At the PET-OMat-S (machine-learned potential) level, NiP3Si2 (Imm2) shows a formation enthalpy of -0.28 eV per atom.
According to PBE+D3, GaInS3 (R32) has a mean atomic volume of 20.3 Å³ per atom.
At the optB88-vdW level, Mo_V in cubic trivanadium silicide (1-in-24 replacement) shows an electronic DOS in a window of about ±0.4 eV centered on the Fermi energy of 1.239 states/eV per atom.
Experiment gives Ga0.6In0.4P (alloy, F-43m) an optical gap of 1.85 eV (approximate, 3.5-4 nm film made by ion implantation on GaP(111), optical absorption). At the DFT (LDA) level, Sn_P (next to 4 Ga) in Ga3In2P5 (Cm) (1-in-15 replacement) shows a computed maximum gap around the Fermi energy of 0.575 eV and a computed energy of the lowest unoccupied state relative to the highest occupied state of 0.000 eV.